Formula & Case & Theory & Remark & Result \\
\hline
BCl$_{3}$ adsorbed on α-cristobalite SiO$_{2}$(101) with 2.4 –OSi(CH3)3 and 2.4 –OH per nm² & molecularly adsorbed at 0.61 per nm² & CCSD(T)-corrected RPA+rSE//r²SCAN+rVV10 & not checked against measurements; distant slab atoms move, so it may depend on the cell's size; one of several forms of this termination; at best metastable, as a reacted form is lower in r2SCAN+rVV10 & electronic adsorption energy ΔE$_{ads}$, exothermic negative -0.53 eV \\
SiH4 adsorbed on amorphous HfO2 with 6.7 OH per nm² & coverage 0.84 per nm², intact & RPA+rSE@PBEsol//r²SCAN+rVV10 & not checked against measurements; one small patch, and a learned potential made the glass & electronic adsorption energy ΔE$_{ads}$, exothermic negative -0.41 eV \\
NH on amorphous Al$_{2}$O$_{3}$ with 7.2 OH/nm² & molecularly adsorbed at 0.90 per nm² & r²SCAN+rVV10 & not checked against measurements; one small patch, and a learned potential made the glass; the surface is metastable, as it has a lower form; at best metastable, as a reacted form is lower in r2SCAN+rVV10; a bond of the surface opens & electronic adsorption energy ΔE$_{ads}$, exothermic negative -1.30 eV \\
F adatom on H-terminated Si(110) (one H per top-layer Si atom) & at an adsorbate coverage of 0.80 per square nanometre & rev-vdW-DF2//r²SCAN+rVV10 & not checked against measurements; a bond of the surface opens & electronic adsorption energy ΔE$_{ads}$, exothermic negative -3.57 eV; E$_{ads}$ (vs. ½ F$_{2}$) -2.40 eV \\
hydrogen adatom on a clean molybdenum (110) surface & at an adsorbate coverage of 0.89 per square nanometre & r²SCAN+rVV10 & this method missed its lab check & electronic adsorption energy ΔE$_{ads}$, exothermic negative -3.15 eV; E$_{ads}$ (vs. ½ H$_{2}$) -0.81 eV \\